{"compound": "bare Ru(0001) surface", "system": "reaction [C3H8N]* + Hf(NMe2)4 → NMe2* + [C3H8N]Hf(NMe2)3* (Hf(NMe2)4 = tetrakis(dimethylamido)hafnium) at a full inhibitor layer of trimethylamine (bound by NMe3 → C3H8N* + ½ H2; 3.2 per nm²), 1.57 nm² cell", "method": "rev-vdW-DF2//r²SCAN+rVV10", "remark": "not checked against measurements; from a constrained structure, not a true saddle; the true top may be higher", "TS energy relative to separated reactants [eV]": 0.84, "activation barrier relative to the adsorbed state [eV]": 1.51}
{"compound": "Si3N4 (amorphous)", "system": "reaction Si-N + H2S → Si-SH + H-N of one molecule with one Si-N bond, at one 1.82 Å bond picked for a low transition state, with the attacked Si bonded to 4 N, and the leaving N to 3 Si at angles of 90° and 134° to the bond", "method": "r²SCAN on r²SCAN+rVV10 geometries", "remark": "barely checked against measurements; a learned potential made the glass; other bonds change too; probably about 0.2 eV too low, to judge by coupled cluster on molecules; the highest of 2 saddles", "barrier height ΔE‡ relative to the infinitely separated molecule and glass [eV]": 3.72}
{"compound": "a-SiO2 with an OH site density of 4.1 sites/nm²", "system": "reaction O-[C3H9Si]* + ZrCl4 → O-ZrCl3* + [C3H9Si]Cl at a full inhibitor layer of (dimethylamino)trimethylsilane (bound by SiMe3(NMe2) + H* → SiC3H9* + C2H7N; 2.8 per nm²), less one molecule per cell,, 1.45 nm² cell", "method": "HSE06-D3(BJ)//r²SCAN+rVV10", "remark": "not checked against measurements; one patch of a glass that a learned potential made; the slab has a lower form", "TS energy relative to separated reactants [eV]": 0.76, "activation barrier relative to the adsorbed state [eV]": 1.75, "ΔE_rxn (separated reactants → adsorbed products) [eV]": -0.78, "ΔE_rxn (separated reactants → separated products) [eV]": -0.22}
{"compound": "bare Cu(111) surface", "system": "reaction HfCp(NMe2)3 → Hf(C5H5)(NMe2)2* + NMe2* (HfCp(NMe2)3 = (cyclopentadienyl)tris(dimethylamido)hafnium) at a full inhibitor layer of HCOOH (bound by HCOOH → CHO2* + ½ H2; 6.7 per nm²), less one molecule per cell,, 1.48 nm² cell", "method": "optB88-vdW//r²SCAN+rVV10", "remark": "not checked against measurements; the inhibitors move aside, over an unknown barrier", "TS energy relative to separated reactants [eV]": -0.90, "activation barrier relative to the adsorbed state [eV]": 0.26, "shift of the transition-state energy by the inhibitor, inhibited less uninhibited surface, each at its best site [eV]": -0.50, "ΔE_rxn (separated reactants → adsorbed products) [eV]": -1.78}
{"compound": "bare W(110) surface", "system": "reaction HfCl4 → HfCl3* + Cl* at a full inhibitor layer of butyltrihydroxysilane (bound by Si(nBu)(OH)3 → SiC4H11O3* + ½ H2; 5.4 per nm²), 1.48 nm² cell", "method": "optB88-vdW//r²SCAN+rVV10", "remark": "not checked against measurements; the inhibitors move aside, over an unknown barrier; the top may be a constrained point on the way into the layer", "TS energy relative to separated reactants [eV]": 2.92, "shift of the transition-state energy by the inhibitor, inhibited less uninhibited surface, each at its best site [eV]": 5.36}
{"compound": "a-Al2O3 with an OH site density of 7.2 sites/nm²", "system": "reaction [C2H3O2]* + MoF6 → F* + [C2H3O2]MoF5* at a full inhibitor layer of acetic acid (bound by AcOH + OH* → C2H3O2* + H2O; 5.4 per nm²), 1.11 nm² cell", "method": "rev-vdW-DF2//r²SCAN+rVV10", "remark": "not checked against measurements; from a constrained structure, not a true saddle; one patch of a glass that a learned potential made; the constraint may raise the top; the reference layer relaxed to a lower form; the slab has a lower form", "TS energy relative to separated reactants [eV]": 2.04, "activation barrier relative to the adsorbed state [eV]": 2.30}
{"compound": "a-HfO2 with an OH site density of 6.7 sites/nm²", "system": "reaction [C4H9S]* + Ru(tmm)(CO)3 → [C4H9S]Ru(tmm)(CO)2* + CO (Ru(tmm)(CO)3 = tricarbonyl(trimethylenemethane)ruthenium) at a full inhibitor layer of butanethiol (bound by BuSH + OH* → C4H9S* + H2O; 3.3 per nm²), 1.19 nm² cell", "method": "HSE06-D3(BJ)//r²SCAN+rVV10", "remark": "not checked against measurements; an unconfirmed saddle; one patch of a glass that a learned potential made", "TS energy relative to separated reactants [eV]": 1.04, "activation barrier relative to the adsorbed state [eV]": 1.74}